B₆MoZr₂ (P6/mmm, No. 191), neutral V_Zr, 27-site supercell, all Δμ = 0 relative to the elemental phases | LAK (remark: doubtful: it includes the strain energy of another functional's geometry) | formation energy E_f 3.22 eV
Ca₂MnO₇V (Cm, No. 8), neutral v_O (site 3 of 5), 33-site supercell, all Δμ = 0 relative to the elemental phases | GGA-PBEsol | formation energy E_f 2.55 eV